Simulation summary

## N2H4 adsorbed on the Mo (110) facet
rev-vdW-DF2 results
shortest N–Mo bond length between adsorbate and surface: 2.29 angstrom
N–H bond length in the adsorbate: 1.03 angstrom
d(N–N) in the adsorbate: 1.47 angstrom